We ran DFT-r2SCAN on an O atom (bonded to 3 Ga; 3.79 Å from the defect) (the lower in shift of 2 such) at interstitial H (charge -1; as H on metal; nearest metals Ga at 1.6 Å, Ga at 2.0 Å, Ga at 2.7 Å, Ga at 2.8 Å and Ga at 3.2 Å) in Ga₂O₃ in the amorphous state (remark: not checked against measurements; a learned potential made the glass; usually not the lowest form at this charge; without the cell's charged background, about 0.2 eV higher per unit of positive charge; with the core hole its sign may differ) and found that its initial-state O 1s core-level binding energy shift relative to the O average in the defect-free film is -0.60 eV and its O 1s BE shift (initial state only, same atom, defective minus pristine) is -0.20 eV.
When an O atom (bonded to 1 In and 2 Ga; 3.49 Å from the defect) at interstitial H (charge -1; as a hydroxyl; nearest metals Ga at 2.4 Å, Zn at 2.6 Å, In at 2.8 Å, Ga at 3.1 Å and Zn at 3.3 Å) in amorphous InGaZnO4 is calculated with DFT-r2SCAN (remark: not checked against measurements; a learned potential made the glass; metals trap two of the electrons, and in HSE06 such forms are almost never as stable as charge +1; includes a lasting rearrangement of the glass; without the cell's charged background, about 0.2 eV higher per unit of positive charge; with the core hole its sign may differ), the initial-state O 1s core-level binding energy shift relative to the O average in the defect-free film is 0.43 eV and the O 1s BE shift (initial state only, same atom, defective minus pristine) is 0.14 eV.